Computed values

formula  space group  case  method  remark  result
Al$_6$N$_2$P$_3$As  P3m1, no. 156  under biaxial strain of -1% in the (0001) plane  LAK  doubtful: the gap is so narrow that the bands may be crossed or inverted  theoretical smallest direct gap 0.016 eV
D022 vanadium trialuminide  -  -  HSE06  -  volume 14 Å³ per atom
barium hexafluorostannate  Fm$\bar{3}$m, no. 225  -  r2SCAN  -  electron effective mass 0.74 electron masses
Co6Sn5Al  Cmmm  -  r2SCAN  -  density of states within about 0.4 eV of the Fermi level 0.238 states/eV per atom; spin polarisation near the Fermi level 13.07 %; largest spin moment on one atom 1.023 μB
C$_2$I$_4$O$_2$Pt$_2$  C2/c, no. 15  under biaxial strain of -1.5% in the (001) plane  rVV10  -  energy relative to the unstrained cell 0.470 meV/atom; mean in-plane stress, positive in tension -0.172 GPa
ScLaSe$_3$  P2$_1$/m, no. 11  -  PBEsol  -  transverse speed of sound in a polycrystal 2.135 km/s; elastic Debye temperature 239.2 K
infinite-layer nickelate GdNiO$_2$  -  -  PBEsol  -  density of states within about 0.2 eV of the Fermi level 0.370 states/eV per atom; mean Fermi velocity 4.175 10⁵ m/s; spin polarisation near the Fermi level -11.12 %; largest spin moment on one atom 6.850 μB
C12H8AgN5O3  C2  at 1.5 GPa  LDA  -  theoretical band gap 1.5 eV
platinum  -  -1.2% axial strain in the [001] direction  PBEsol  -  density of states within about 0.2 eV of the Fermi level 1.817 states/eV per atom; mean Fermi velocity 4.222 10⁵ m/s; energy relative to the unstrained cell 0.682 meV/atom; uniaxial stress, positive in tension -1.476 GPa
ordered Al$_{0.625}$Ga$_{0.375}$N  C222, no. 21  +0.75% axial strain in the [100] direction  PBEsol  -  volume 9 Å³ per atom
WPt7  Fm-3m  -  HSE06  doubtful  density of states within about 0.2 eV of the Fermi level 0.711 states/eV per atom
ZrPd$_5$Ga  P4/mmm, no. 123  -  HISS  -  density of states within about 0.2 eV of the Fermi level 0.139 states/eV per atom
CuMnO$_2$  P$\bar{1}$, no. 2  under biaxial strain of +2% in the (001) plane  r2SCAN  -  magnetic moment 0.0 μB per atom
Ca$_2$LaAg$_2$Ga$_7$  R$\bar{3}$m, no. 166  -  r2SCAN-L  -  density of states within about 0.4 eV of the Fermi level 0.375 states/eV per atom
MnCo2InN  P4/mmm  -  vdW-DF2  -  magnetic moment 0.7 μB per atom
In2TaNbO8  P2  +1.2% biaxial strain in the (010) plane  PBEsol  -  energy relative to the unstrained cell 2.778 meV/atom; mean in-plane stress, positive in tension 3.315 GPa
C$_4$Cl$_3$CoO$_4$Ge  R3, no. 146  under 2 GPa  r2SCAN+rVV10  -  electron effective mass 1.84 electron masses
UNi$_2$B$_2$C  I4/mmm, no. 139  -  LDA (VWN)  -  density of states within about 0.4 eV of the Fermi level 1.053 states/eV per atom; largest spin moment on one atom 0.734 μB
Fe$_4$Ni$_5$  I4/m, no. 87  under 15 GPa  PBEsol  -  theoretical band gap 0.0 eV
Zn$_4$Hg$_3$Se$_3$Te$_4$  R3m, no. 160  under biaxial strain of +1% in the (0001) plane  r2SCAN  -  strain normal to the (0001) plane -0.712 %
Fe$_3$GeO$_4$  I$\bar{4}$2m, no. 121  under 1.5 GPa  r2SCAN  not the ground state  magnetic moment 1.5 μB per atom
Ba$_2$CN$_2$Cl$_2$  C2/m, no. 12  fixed Eu$_2$CN$_2$Cl$_2$ cell  PBEsol  doubtful  electron effective mass 1.72 electron masses
Co$_2$Ag$_3$Al$_2$  C2/m, no. 12  -  EAM (force field)  doubtful: it relaxed to a cell whose proportions differ from the given one's by over 8%  volume 15 Å³ per atom
Mn$_3$Sn$_2$S$_2$  R$\bar{3}$m, no. 166  -  SevenNet-l3i5 (machine-learned potential)  -  shear modulus (Hill average) 28.16 GPa; Young's modulus (Hill average) 77.16 GPa; elastic constant C11 150.7 GPa; elastic constant C12 75.50 GPa; elastic constant C13 71.90 GPa; elastic constant C33 150.2 GPa
Ca$_2$ScSbO$_6$  Fm$\bar{3}$m, no. 225  -  r2SCAN  -  theoretical band gap 4.7 eV
Y$_2$Ni$_3$SnGe$_4$  P$\bar{4}$m2, no. 115  -  HSE06  -  density of states within about 0.2 eV of the Fermi level 0.227 states/eV per atom
Sr$_3$Pd$_3$Ga$_2$Sn  Amm2, no. 38  -  optB88-vdW  -  density of states within about 0.4 eV of the Fermi level 0.489 states/eV per atom
Li$_2$Ba$_2$BiSb  Imma, no. 74  under biaxial strain of +1% in the (001) plane  GW (G₀W₀@r2SCAN)  -  theoretical band gap 0.9 eV
Hf$_2$Ge  I4/mcm, no. 140  +0.5% axial strain in the [001] direction  PBEsol  -  volume 19 Å³ per atom
ordered PbHf$_{0.25}$Zr$_{0.75}$S$_3$  Pm, no. 6  -  MACE-MPA-0 (machine-learned potential)  -  formation energy -1.1 eV per atom
Pb$_2$Ti$_3$O$_8$  C2/m, no. 12  -  PBEsol  -  formation energy -2.6 eV per atom
VNi  P4/mmm  -  HSE06  -  lowest optical phonon at the zone centre (negative if imaginary) 196.6 cm⁻¹